DFT results

Compound  Case  Theory  Result
isolated Lu⁰–Re⁰ atom pair  lowest-energy spin-unrestricted solution found  scalar-relativistic r2SCAN  ⟨S²⟩ value at R = 0.4 Å 2.01; ⟨S²⟩ value at R = 0.45 Å 2.01; ⟨S²⟩ value at R = 0.5 Å 1.01; ⟨S²⟩ value at R = 0.6 Å 0.00; ⟨S²⟩ value at R = 0.7 Å 0.00; ⟨S²⟩ value at R = 0.8 Å 0.00
isolated Re⁰–Os⁰ atom pair  lowest-energy spin-unrestricted solution found  scalar-relativistic r2SCAN  ⟨S²⟩ value at R = 1.6 Å 3.77; ⟨S²⟩ value at R = 1.8 Å 3.78; ⟨S²⟩ value at R = 2 Å 3.79